Simulation summary

According to r²SCAN, CaAuSn (Imm2) has an avg. Im ε_inter for λ from 800 to 2500 nm of 15. According to r²SCAN, BaRhSiN (P4/nmm) has an avg. Im ε_inter for λ from 800 to 2500 nm of 11. At the r²SCAN level, LaPd₅Sn (P4/mmm) shows an avg. Im ε_inter for λ from 800 to 2500 nm of 19. At the r²SCAN level, MgPt2Ag (P4/mmm) shows an avg. Im ε_inter for λ from 800 to 2500 nm of 26.